Calculated properties

Formula, Space group, Functional, Remark, Alloy formation enthalpy from the Pmm2 parent compounds Ta3Ti5Si8 and Ta3Hf5Si8 [meV atom⁻¹]
Ti4HfTa3Si8, No. 25, rVV10, doubtful: it includes the strain energy of another functional's geometry, 3.354
Ta3Hf4TiSi8, Pmm2, DFT-r2SCAN, doubtful: it includes the strain energy of another functional's geometry, 4.395
Ti2Hf3Ta3Si8, No. 25, DFT-PBEsol, doubtful: it includes the strain energy of another functional's geometry, 8.461